Computed values

* PbCd$_3$Se$_2$Te$_2$ [No. 6], -1.6% biaxial strain parallel to (010): PBE elastic strain energy 2.636 meV atom⁻¹, average of the two in-plane principal stresses (tension taken as positive) -0.681 GPa
* LaZnSbS [No. 129], -4.5% biaxial strain parallel to (100): r2SCAN elastic strain energy 14.97 meV atom⁻¹, average of the two in-plane principal stresses (tension taken as positive) -2.262 GPa
* Mn$_3$CoNi$_4$ [No. 65], -1.6% biaxial strain parallel to (001): MEAM (force field) (remark: doubtful: it relaxed to a cell whose proportions differ from the given one's by over 8%) elastic strain energy 5.571 meV atom⁻¹, average of the two in-plane principal stresses (tension taken as positive) -4.909 GPa
* Cs$_2$TaNbO$_6$ [No. 25], -3.6% biaxial strain parallel to (001), zero out-of-plane strain: WC elastic strain energy 38.64 meV atom⁻¹, average of the two in-plane principal stresses (tension taken as positive) -10.41 GPa
* FeCu$_3$ [No. 123], +2.4% biaxial strain parallel to (001): PBE (remark: doubtful: it includes the strain energy of another functional's geometry) elastic strain energy -2.261 meV atom⁻¹
* BeGeCTe [I212121], +1.5% biaxial strain in the (010) plane: PET-MAD-S 1.6 (machine-learned potential) elastic strain energy 3.350 meV atom⁻¹, average of the two in-plane principal stresses (tension taken as positive) 2.071 GPa
* In6Se7 [P21/m], +1.6% uniaxial strain along [010]: r2SCAN elastic strain energy 1.242 meV atom⁻¹, uniaxial stress (+ tensile, − compressive) 0.960 GPa
* Cd4HgSe2Te3 [Imm2], +0.5% biaxial strain in the (100) plane: Stillinger-Weber (force field) elastic strain energy 0.397 meV atom⁻¹, average of the two in-plane principal stresses (tension taken as positive) 0.411 GPa
* EuNi$_2$As$_2$ [No. 139], +1.6% biaxial strain parallel to (001), zero out-of-plane strain: SevenNet-l3i5 (machine-learned potential) elastic strain energy 5.106 meV atom⁻¹, average of the two in-plane principal stresses (tension taken as positive) 2.932 GPa
* HfTiNi2Si4 [Pm], +2% uniaxial strain along [100]: MACE-MPA-0 (machine-learned potential) elastic strain energy 2.653 meV atom⁻¹, uniaxial stress (+ tensile, − compressive) 3.001 GPa
* GaAlAs$_2$ [No. 160], -2.4% biaxial strain parallel to (0001), zero out-of-plane strain: GFN1-xTB (tight binding) elastic strain energy 13.22 meV atom⁻¹, average of the two in-plane principal stresses (tension taken as positive) -4.102 GPa
* Sr$_2$PbTi$_3$O$_9$ [No. 123], -1% biaxial strain parallel to (001): PBE elastic strain energy 2.850 meV atom⁻¹, average of the two in-plane principal stresses (tension taken as positive) -3.514 GPa
* Na$_4$Br$_3$Cl [No. 221], +2% biaxial strain parallel to (001): MACE-MPA-0 (machine-learned potential) elastic strain energy 2.703 meV atom⁻¹, average of the two in-plane principal stresses (tension taken as positive) 0.765 GPa
* B2 MnHg, +3% biaxial strain parallel to (111): MACE-MPA-0 (machine-learned potential) elastic strain energy 15.05 meV atom⁻¹, average of the two in-plane principal stresses (tension taken as positive) 4.164 GPa
* Cu2O [Pn-3m], +1.5% biaxial strain in the (001) plane, other dimensions held: PET-OMat-S (machine-learned potential) elastic strain energy 3.675 meV atom⁻¹, average of the two in-plane principal stresses (tension taken as positive) 3.011 GPa
* 15R-silicon carbide, +1.5% [0001]/[11-20] shear strain: Tersoff (force field) elastic strain energy 1.161 meV atom⁻¹, shearing stress 2.394 GPa
* K2TaNbO6 [P4mm], -2% biaxial strain in the (001) plane: vdW-DF-C09 elastic strain energy 14.50 meV atom⁻¹, average of the two in-plane principal stresses (tension taken as positive) -8.978 GPa
* Cu$_2$CdSn [No. 187], +2.4% biaxial strain parallel to (11-20), zero out-of-plane strain: PET-OMat-S (machine-learned potential) elastic strain energy 9.763 meV atom⁻¹, average of the two in-plane principal stresses (tension taken as positive) 3.244 GPa
* molybdenum disulfide (MoS$_2$), freestanding sheet, uniaxial Δa/a$_0$ = +1% at fixed transverse dimensions, with a the shortest lattice vector: MACE-MPA-0 (machine-learned potential) elastic strain energy 1.422 meV atom⁻¹, uniaxial stress as force per unit width (positive for tension) 1.510 N/m
* rock-salt SnTe [Fm-3m], -3% biaxial strain in the (001) plane: r2SCAN elastic strain energy 26.51 meV atom⁻¹, average of the two in-plane principal stresses (tension taken as positive) -4.727 GPa
* WVS2Te2 [#156], +4.5% biaxial strain in the (0001) plane: LDA (remark: doubtful: it includes the strain energy of another functional's geometry) elastic strain energy 61.05 meV atom⁻¹
* MgCdZnO$_3$ [No. 8], ε_[001] = +2%, uniaxial: MACE-MPA-0+D3(BJ) (machine-learned potential) elastic strain energy 0.733 meV atom⁻¹, uniaxial stress (+ tensile, − compressive) 0.915 GPa
* Ag$_2$Cu$_3$ [No. 166], +2.25% [1-100]/[0001] shear strain: EAM (force field) elastic strain energy 0.698 meV atom⁻¹, shearing stress 0.681 GPa
* Zr$_3$Te$_2$S [No. 155], -0.8% biaxial strain parallel to (0001): BLYP elastic strain energy 1.238 meV atom⁻¹, average of the two in-plane principal stresses (tension taken as positive) -1.064 GPa